Simulation summary

We ran r²SCAN+rVV10 on magnesium cluster (n = 2) on a monolayer WSe2 support (energetically best mounded or standing shape) (remark: the heaped form may be barely stable, or a saddle) and found that its shortest Mg-Mg distance within the cluster is 3.21 Å, its shortest distance to a surface Se atom is 2.88 Å, its net Bader charge on the cluster is 0.76 e, its net Hirshfeld spin moment on the cluster is 0.0 μB and its adhesion energy against the free cluster frozen in this shape (positive if bound) is 0.50 eV.
When the α-Al2O3(0001)-supported Mg_5 cluster (bare support) (energetically best mounded or standing shape) is calculated with r²SCAN+rVV10, the shortest Mg-Mg distance within the cluster is 2.94 Å, the shortest distance to a surface O atom is 2.01 Å, the net Hirshfeld spin moment on the cluster is 0.0 μB and the adhesion energy against the free cluster frozen in this shape (positive if bound) is 8.06 eV.